Simulation summary

OFR2 run on Ni3 Ru1 Y4 (I4/mmm, no. 139), I4/mmm configuration, 50% heteroatomic pairs (remark: doubtful: it includes the strain energy of another functional's geometry) finished: configurational energy (P4/mmm ordering taken as zero) = 7.896 meV/atom
EAM (force field) run on CoPd2Ni9 (I4/mmm), I4/mmm order with 56% unlike pairs finished: configurational energy (P4/mmm ordering taken as zero) = 1.405 meV/atom
PBEsol run on As1 La2 N1 (Imma, no. 74) finished: configurational energy (P4/mmm ordering taken as zero) = -115.0 meV/atom
HSE06 run on Bi1 Ca1 Pd6 (Cmmm, no. 65), chemically ordered, Cmmm (remark: doubtful: it includes the strain energy of another functional's geometry) finished: configurational energy (P4/mmm ordering taken as zero) = -16.38 meV/atom
r2SCAN run on Pb3CdSe4 (P4/mmm), P4mm order finished: configurational energy (P4/mmm ordering taken as zero) = 0.001 meV/atom
GFN1-xTB (tight binding) run on ordered PbSe0.5Te0.5 (R-3m, no. 166) finished: configurational energy (P4/mmm ordering taken as zero) = -55.50 meV/atom
GFN1-xTB (tight binding) run on C4 Mo1 V3 (I4/mmm, no. 139) finished: configurational energy (P4/mmm ordering taken as zero) = -31.91 meV/atom
PET-OMat-S (machine-learned potential) run on Fe3 Ru1 Ti4 (I4/mmm, no. 139), I4/mmm configuration, 42% heteroatomic pairs finished: configurational energy (P4/mmm ordering taken as zero) = 4.809 meV/atom
HSEsol run on Hf3 Ni1 Ru2 (I4/mmm, no. 139), I4/mmm configuration, 56% heteroatomic pairs (remark: doubtful: it includes the strain energy of another functional's geometry) finished: configurational energy (P4/mmm ordering taken as zero) = 3.967 meV/atom
LDA run on Au1 Mg3 Rh4 (I4/mmm, no. 139) (remark: doubtful: it includes the strain energy of another functional's geometry) finished: configurational energy (P4/mmm ordering taken as zero) = -25.48 meV/atom